Simulation summary

| crystal | system | theory | remark | result |
|---|---|---|---|---|
| OH-terminated amorphous SiO2 (4.1 OH nm⁻²) | reaction Mo(CO)6 → Mo(CO)5* + CO at a full inhibitor layer of CF3COOH (bound by CF3COOH + OH* → C2O2F3* + H2O; 3.4 per nm²), less one molecule per cell,, 1.45 nm² periodic slab model | optB88-vdW//r2SCAN+rVV10 | not checked against measurements; one patch of a glass that a learned potential made; the slab has a lower form | transition-state energy referenced to the reactants at infinite separation 0.54 eV; energy barrier with respect to the adsorbed state 1.36 eV; shift of the transition-state energy by the inhibitor, inhibited less uninhibited surface, each at its best site 0.40 eV; reaction energy from the separated reactants to the adsorbed products 0.15 eV; ΔEr for non-interacting reactants going to non-interacting products 0.46 eV |
| amorphous Si3N4 surface with 4.3 NH2 nm⁻² and 4.3 NH nm⁻² | reaction N-H* + Ru(EtCp)2 → N-Ru(EtCp)* + EtCpH (Ru(EtCp)2 = bis(ethylcyclopentadienyl)ruthenium) at a full inhibitor layer of benzotriazole (bound by benzotriazole + NH2* → C6H4N3* + NH3; 3.4 per nm²), less one molecule per cell,, 1.16 nm² periodic slab model | HSE06-D3(BJ)//r2SCAN+rVV10 | not checked against measurements; its edge-sharing tetrahedra may be unusually reactive; one patch of a glass that a learned potential made; the slab has a lower form | transition-state energy referenced to the reactants at infinite separation 2.06 eV; energy barrier with respect to the adsorbed state 3.18 eV; shift of the transition-state energy by the inhibitor, inhibited less uninhibited surface, each at its best site 0.38 eV; reaction energy from the separated reactants to the adsorbed products 1.16 eV; ΔEr for non-interacting reactants going to non-interacting products 1.86 eV |
| OH-terminated amorphous HfO2 (6.7 OH nm⁻²) | reaction O-H* + HfCp(NMe2)3 → O-Hf(C5H5)(NMe2)2* + HNMe2 (HfCp(NMe2)3 = (cyclopentadienyl)tris(dimethylamido)hafnium) at a full inhibitor layer of 3-hexyne (bound by hexyne + H* → C6H11*; 2.5 per nm²), 1.19 nm² periodic slab model | r2SCAN+rVV10 | not checked against measurements; a surface atom is drawn up, over an unknown barrier; an unconfirmed saddle; one patch of a glass that a learned potential made | transition-state energy referenced to the reactants at infinite separation 1.37 eV; energy barrier with respect to the adsorbed state 2.14 eV; shift of the transition-state energy by the inhibitor, inhibited less uninhibited surface, each at its best site 3.10 eV |
| Mo(110) (clean surface) | reaction [C4H9O3P]H* + Hf(NMe2)4 → [C4H9O3P]Hf(NMe2)3* + HNMe2 (Hf(NMe2)4 = tetrakis(dimethylamido)hafnium) at a full inhibitor layer of butylphosphonic acid (bound by BuPO3H2 → PC4H10O3* + ½ H2; 5.9 per nm²), 1.54 nm² periodic slab model | r2SCAN+rVV10 | not checked against measurements; from a constrained structure, not a true saddle | transition-state energy referenced to the reactants at infinite separation 5.12 eV; energy barrier with respect to the adsorbed state 5.67 eV |
| amorphous Al2O3 with 7.2 OH per nm² | reaction O-[C3H9Si]* + MoCp2H2 → O-MoH(C5H5)2* + [C3H9Si]H (MoCp2H2 = bis(cyclopentadienyl)dihydridomolybdenum) at a full inhibitor layer of (dimethylamino)trimethylsilane (bound by SiMe3(NMe2) + H* → SiC3H9* + C2H7N; 2.7 per nm²), 1.11 nm² cell | optB88-vdW//r2SCAN+rVV10 | not checked against measurements; from a constrained structure, not a true saddle; one patch of a glass that a learned potential made; the slab has a lower form | transition-state energy referenced to the reactants at infinite separation 2.60 eV; energy barrier with respect to the adsorbed state 3.46 eV |
| Ru(0001) (clean surface) | reaction Hf(MeCp)2Me(OMe) → C14H19HfO* + H* (by C-H scission; Hf(MeCp)2Me(OMe) = methoxo(methyl)bis(methylcyclopentadienyl)hafnium) at a full inhibitor layer of bis(dimethylamino)dimethylsilane (bound by SiMe2(NMe2)2 → SiC6H17N2* + ½ H2; 1.9 per nm²), less one molecule per cell,, 1.57 nm² periodic slab model | optB88-vdW//r2SCAN+rVV10 | not checked against measurements | transition-state energy referenced to the reactants at infinite separation -0.75 eV; energy barrier with respect to the adsorbed state 0.55 eV; shift of the transition-state energy by the inhibitor, inhibited less uninhibited surface, each at its best site 0.82 eV; reaction energy from the separated reactants to the adsorbed products -1.49 eV |
| amorphous ZrO2 | reaction Zr-O + NH3 → Zr-NH2 + H-O of one molecule with one Zr-O bond, at one 2.02 Å bond picked as typical, with the attacked Zr bonded to 7 O, and the leaving O to 3 Zr at angles of 107° and 145° to the bond | r2SCAN on r2SCAN+rVV10 geometries | barely checked against measurements; a learned potential made the glass; other bonds change too; probably about 0.2 eV too low, to judge by coupled cluster on molecules; the search is unsure in glasses with a metal; the attacked bond doesn't fully break | transition-state energy relative to the gas-phase molecule and pristine glass 3.22 eV |
| bare W(110) | reaction HfCp(OMe)3 → C8H13HfO3* + H* (by C-H scission; HfCp(OMe)3 = (cyclopentadienyl)trimethoxohafnium) at a full inhibitor layer of butanethiol (bound by BuSH → C4H9* + S* + ½ H2; 2.7 per nm²), less one molecule per cell,, 1.48 nm² cell | rev-vdW-DF2//r2SCAN+rVV10 | not checked against measurements | transition-state energy referenced to the reactants at infinite separation -0.80 eV; shift of the transition-state energy by the inhibitor, inhibited less uninhibited surface, each at its best site 1.87 eV; reaction energy from the separated reactants to the adsorbed products -2.19 eV |